crystal  space group  case  method  remark  result
gas-phase reaction RuO4 + SiH3NHSiH3 → RuO3(N(SiH3)2)(OH)  -  second reactant: a molecular model of an imide bridge; surface modeled: silicon nitride  transition-state theory with Eckart tunneling on r2SCAN-D4//ωB97X-D3(BJ)  not checked against measurements; spin-contaminated; part of the path wasn't followed, so the barrier may be higher  log10 of the high-pressure-limit rate constant (cm³ molecule⁻¹ s⁻¹) at 100 °C -29.7; log10 of the high-pressure-limit rate constant (cm³ molecule⁻¹ s⁻¹) at 200 °C -26.5; log10 of the high-pressure-limit rate constant (cm³ molecule⁻¹ s⁻¹) at 300 °C -24.4; log10 of the high-pressure-limit rate constant (cm³ molecule⁻¹ s⁻¹) at 400 °C -22.8
H loss from cyclo[C(CH3)N(CH3)SiHN(CH3)]* to the surface, giving cyclo[C(CH3)N(CH3)SiN(CH3)]* + H*, on Co(0001)  -  -  RPBE//rev-vdW-DF2  not checked against measurements  reaction energy with each species adsorbed separately -0.10 eV
gas-phase reaction SnMe(NH2)3 → SnMe(NH2)2 + NH2  -  -  ωB97M(2)//PBE0-D3(BJ)  not checked against measurements  bond dissociation enthalpy (BDE) at 298 K 319.3 kJ/mol
reaction Ti(CH3NCH2)(N(CH3)2)* → Ti(N(CH3)2)* + CH3NCH2* on Al-terminated Al3Ti(110)  -  -  rev-vdW-DF2  the program warned about an electronic state  titanium-nitrogen distance in the activated complex (bond being broken) 3.71 Å; magnitude of the TS imaginary frequency with the slab atoms held fixed 83 1/cm; net atomic Bader charges summed over the adsorbate in the transition state -1.43 e; E_ZPE(TS) − E_ZPE(IS) -0.01 eV
H:Si0.5Ge0.5(100)-(2×1) with both atoms of every dimer singly H-terminated  -  Si atom (in SiH2; bonded to 2 H, and to Si and Ge of the surface) of reacted SiH2 (inserted into a surface Ge-Si bond), at a coverage of 0.82/nm²  r2SCAN ΔSCF on r2SCAN+rVV10 geometries  not checked against measurements; one random arrangement of the alloy; other products may be lower  XPS chemical shift of Si 2p3/2 vs. Si bonded to 2 H in SiH2(g) -3.83 eV; initial-state Si 2p3/2 chemical shift referenced to Si bonded to 2 H atoms in the free SiH2 molecule -0.43 eV; final-state contribution to the Si 2p3/2 core-level shift relative to Si bonded to 2 H in gas-phase SiH2 -3.40 eV
Ir atom inserted into amorphous SiO2  -  EF halfway between the valence and conduction band edges  DFT (r2SCAN)  not checked against measurements; a learned potential made the glass  q of the most stable charge state 0.00 e
SiH3 adsorbed on Si-terminated ZrSi2(021) (axes c < a < b)  -  -  rev-vdW-DF2  -  net atoms-in-molecules (AIM) charge of the adsorbate -0.16 e; ΔΦ (after minus before adsorption) at one adsorbate per 0.92 nm² -0.29 eV; highest harmonic vibrational frequency of the adsorbate 2169 1/cm
bimolecular gas-phase addition step NH3 + MoO2I2 → Mo(NH2O)(OH)I2  -  -  transition-state theory with Eckart tunneling on PBE0-D3(BJ)//ωB97X-D3(BJ)  not checked against measurements; part of the path wasn't followed, so the barrier may be higher; needs a change of spin, so may be far slower; may be far slower at low pressure  log10 of the HPL rate coefficient (cm³ molecule⁻¹ s⁻¹) on the triplet PES at 100 °C -51.1; log10 of the HPL rate coefficient (cm³ molecule⁻¹ s⁻¹) on the triplet PES at 200 °C -43.2; log10 of the HPL rate coefficient (cm³ molecule⁻¹ s⁻¹) on the triplet PES at 300 °C -38.0; log10 of the HPL rate coefficient (cm³ molecule⁻¹ s⁻¹) on the triplet PES at 400 °C -34.3
interstitial H near the a-SiO2/a-InGaZnO4 interface  -  depth of 1.0 Å in amorphous InGaZnO4 from interface 1, 1 O neighbor(s) in charge state +1, 2 Ga neighbor(s) in charge state -1  hybrid DFT (HSE06)  one site in one model; this method missed its lab check  one third of the trace of the 1H hyperfine tensor A, atom with the most spin, charge state 0 1186.0 MHz
the reaction CCN* → C2* + N* on Ir(111)  -  -  optB88-vdW//rev-vdW-DF2  not checked against measurements  reaction energy with each species adsorbed separately 0.80 eV
the reaction AlH(CH3)2Cl* + Cu* → AlH(CH3)Cl* + Cu(CH3)* on Al-terminated θ-CuAl2(001)  -  -  harmonic transition-state theory on optB88-vdW//rev-vdW-DF2  the same calculation in rev-vdW-DF2 missed its lab check on barriers; an adsorbate has partly split; the surface itself rearranges; further bonds break past the saddle  log10 of the forward rate constant in s⁻¹ at 200 °C, per site at unit coverages 1.8; log10 of the forward rate constant in s⁻¹ at 300 °C, per site at unit coverages 3.5; log10 of the forward rate constant in s⁻¹ at 400 °C, per site at unit coverages 4.7
Cu (111), bare  -  reaction SiMe2(C2H4CF3)(NMe2) → C7H15F3NSi* + H* (by C-H scission; SiMe2(C2H4CF3)(NMe2) = (dimethylamino)dimethyl(3,3,3-trifluoropropyl)silane), lateral cell area: 0.88 nm²  r2SCAN+rVV10  this method missed its lab check on barriers; crowded by its periodic images  reaction barrier from the adsorbed state 1.01 eV; ΔETS (vs. separated reactants) -0.12 eV
α-AlF3  -  Cr substituting for Al, chemical potentials referenced to the elemental phases  hybrid DFT (HSE06)  a hybrid suits this metal reservoir poorly; not checked against measurements  ΔHf (EF = E_VBM + Eg/2) 2.83 eV; energetically most favorable charge state, Fermi level halfway between VBM and CBM 0.00 e; formation energy at the VBM for charge state +1 0.65 eV; formation energy at the VBM for charge state 0 2.83 eV; formation energy at the VBM for charge state -1 10.74 eV
HfBr3  P6_3/mcm, hexagonal  -  rev-vdW-DF2  has imaginary modes; open d shells are described poorly without a U  phonon cutoff frequency ν_max, excluding LO–TO splitting 220 1/cm; zero-point energy 0.021 eV/atom; S_vib at 298 K per mole of formula units 179.5 J/(mol K)
PO⁺ + Br + 2e⁻ channel in electron ionization of gaseous POBr  -  -  CCSD(T)//ωB97X-D3(BJ)  not checked against measurements  0 K thermochemical limit for the reaction 11.36 eV
amorphous In-Ga oxide (In:Ga = 1:2)  -  O atom (neighbours Ga at 1.87 Å (which has 4 O), Ga at 1.88 Å (3 O), In at 2.24 Å (5 O); 3.18 Å from the defect) at an O vacancy (charge +1; the missing O was bonded to 2 In and 1 Ga; nearest metals Ga at 1.9 Å, In at 2.1 Å, In at 2.4 Å, Ga at 3.0 Å and Ga at 3.4 Å)  DFT (r2SCAN)  a learned potential made the glass; this form is never the stable one in HSE06  atomic s spin population ρs in the PAW sphere 0.004 electrons; atomic p spin population (PAW sphere) 0.058 electrons
Ce-alloyed polar Pca2₁ HfO2 with Ce on 12.5% of cation sites  -  zero pressure, one Hf28Ce4O64 SQS  DFT-PBEsol  not checked against measurements  bulk modulus (Voigt–Reuss–Hill average) 214 GPa; Hill shear modulus, GH 102 GPa
beta-Si3N4  P63/m  Sc on Si's site, net spin 1 μB at charge 0 and 0 μB at charge -1  HISS  such values missed their lab check  E_rel (q = 0, from the q = -1 geometry) 0.87 eV; Huang-Rhys parameter for charge state 0, from the relaxed geometry of charge state -1 12; ħω_eff, charge state q = 0, along the 0/-1 configuration coordinate 63 meV; E_rel (q = -1, from the q = 0 geometry) 1.00 eV; Huang-Rhys parameter for charge state -1, from the relaxed geometry of charge state 0 13; ħω_eff, charge state q = -1, along the 0/-1 configuration coordinate 71 meV
the gas-phase dissociative electron attachment e⁻ + In(allyl)Me2 → InMe2 + allyl⁻  -  -  r2SCAN-D4//ωB97X-D3(BJ)  not checked against measurements  0 K thermochemical limit for the reaction 1.46 eV
α-cristobalite SiO2(101) with 4.9 single silanols per nm²  -  band of the torsion of OH bonded to Hf (one mode per cell) at the reacting site before the step Hf-O-H* + HfCl4 → Hf-O-HfCl3* + HCl (earlier: HfCl4 binds at O-H and loses Cl as HCl, then H2O replaces the grafted group's Cl with OH, releasing HCl (three times)), 1.6 nm² cell  DFT-PBEsol  not checked against measurements; less sure, as it couples to atoms that were held; rough, from few k-points  IR band intensity per simulation cell (sum over both field directions parallel to the surface) 9.0 km/mol
gas-phase dissociative electron attachment e⁻ + i-C3F7I → i-C3F7 + I⁻  -  parent molecule: heptafluoro-2-iodopropane  r2SCAN-D4//ωB97X-D3(BJ)  not checked against measurements  0 K thermochemical limit for the reaction -1.02 eV
substitutional Ge on the Ta site 0.6 Å below the N-terminated ε-TaN(10-11) surface  -  Ge shifts off the site during geometry optimization  BEEF-vdW on rescaled rev-vdW-DF2 geometries  the same calculation in rev-vdW-DF2 missed its lab check on pure metals  substitutional energy of Ge at the Ta site (μ_Ge and μ_Ta from the pure solids) 1.19 eV
gas-phase dissociative ionization e⁻ + ZnMe(OPh) → ZnMe + OPh⁺ + 2 e⁻  -  -  r2SCAN-D4//ωB97X-D3(BJ)  not checked against measurements  0 K thermochemical limit for the reaction 11.80 eV
amorphous Ta2O5 with 4.7 OH per nm²  -  band of the Ta-O stretch of OH bonded to Ta (mixed with the bend of OH bonded to Ta; the lower in wavenumber of 2 such; one mode per cell), 1.3 nm² cell  r2SCAN+rVV10  one small patch, and a learned potential made the glass; less sure, as it couples to atoms that were held  proportion of the band due to the named motion 75 %